compound & system & theory & remark & q_IAO(Pd) [e] & intrinsic atomic orbital charge on the glycinate ligand [e] & mean IAO charge of the aqua ligands [e] & IAO charge on the most positive H [e] \\
\hline
[Pd(C₂H₄NO₂)(H₂O)₂]+ (solvent: water) & square planar, singlet, ligand bound by 1 amine N and 1 carboxyl O; ligand, in any protonation state: glycinate & ωB97M-V/SMD//B3LYP-D4 with no outer waters & a structure keeps a stray imaginary mode & 0.98 & -0.33 & 0.18 & 0.449 \\